formula	symmetry	system	method	d_min(Br–Al), q = +2 [angstrom]	bromine displacement from the lattice site in the +2 charge state [angstrom]	d_min(Br–Al), q = 0 [angstrom]	bromine displacement from the lattice site in the 0 charge state [angstrom]
ordered In0.25Al0.75P	P-43m, cubic	Br at the P position, an ordered alloy	DFT (r2SCAN)	2.70	0.01	2.44	0.94